formula	symmetry	case	theory	result
ordered NbAs₀.₂₅P₀.₇₅	#5	-	PET-OMat-S (machine-learned potential)	formation energy per atom -0.9 eV atom⁻¹
NiPd₃Co₄	#38	-2% biaxial strain in the (001) plane	DFT-PBEsol	density of states N(E) averaged over approximately E_F ± 0.2 eV 0.984 states/eV per atom; spin polarization near E_F -70.02 %; largest local spin magnetic moment μ_spin 1.805 μ_B; mean biaxial stress (tension positive) -7.446 GPa